Relaxed structures from a DFT study of a free-standing (101) film of 6 cation layers cut from tetragonal (P42/nmc) HfO2; indexed on a 3.6 × 3.6 × 5.2 Å cell, bare, doped with 1 Ti for Hf per 45 Å² cell

They can include metastable forms, forms that only their symmetry keeps from distorting, and reference structures, such as a clean host or a free molecule. Many lattices were held, and may come from another functional. Learned potentials proposed many of the starting structures, and made any amorphous part.

A film (23 Hf, 48 O and 1 Ti atoms), relaxed in r2SCAN+rVV10:
72
Lattice="7.1306 0 0 3.5653 6.2695 0 0 0 31.9" pbc="T T F"
O 8.359 4.981 7.008
O 5.213 4.239 7.419
O 6.632 1.177 7.46
O 3.327 0.961 7.818
Hf 10.1 5.335 7.911
Hf 4.922 2.383 8.137
O 2.939 3.321 8.291
Hf 6.862 5.218 8.3
Hf 1.452 1.833 8.384
O 7.126 3.179 8.984
O 4.736 6.193 9.031
O 8.811 5.803 9.362
O 4.85 2.543 10.102
O 1.836 1.962 10.454
O 6.627 5.137 10.536
Hf 6.818 3.024 11.032
Hf 1.463 0.013 11.192
O 3.537 4.878 11.178
O 6.685 1.05 11.398
Hf 8.769 5.856 11.365
Hf 3.4 2.923 11.561
O 3.709 0.848 12.062
O 8.448 3.89 12.066
O 5.37 3.411 12.445
O 1.451 0.226 13.213
O 3.153 2.792 13.64
O 9.105 5.932 13.601
Hf 3.417 0.677 14.122
O 7.273 2.559 14.267
Hf 8.743 4.01 14.329
Hf 5.367 3.529 14.458
O 6.841 4.983 14.502
Hf 7.139 0.593 14.643
O 5.009 1.606 15.178
O 3.846 4.763 15.151
O 1.98 1.059 15.558
O 8.74 4.158 16.327
O 6.856 0.45 16.72
O 5.703 3.633 16.705
Hf 3.576 4.633 17.234
O 3.884 0.239 17.397
Hf 5.356 1.703 17.426
Hf 1.982 1.222 17.553
O 3.451 2.666 17.612
Hf 7.304 4.543 17.762
O 7.555 2.421 18.228
O 5.166 5.573 18.288
O 9.269 4.969 18.685
O 5.353 1.826 19.435
O 2.267 1.356 19.81
O 6.972 4.35 19.808
Hf 7.307 2.301 20.322
O 4.052 4.174 20.54
Hf 5.525 5.653 20.496
O 7.2 0.34 20.697
Hf 9.289 5.211 20.706
Hf 3.9 2.194 20.858
O 4.11 0.085 21.28
O 8.853 3.272 21.444
O 5.869 2.609 21.815
O 5.561 5.706 22.512
O 3.484 1.964 22.862
O 9.446 5.338 22.886
Hf 2.143 3.389 23.496
Hf 7.55 6.233 23.508
O 7.785 1.734 23.716
Hf 5.826 2.801 23.785
Ti 4.505 6.097 23.956
O 7.421 4.19 24.075
O 4.13 4.09 24.275
O 5.26 1.094 24.569
O 2.379 0.062 24.892
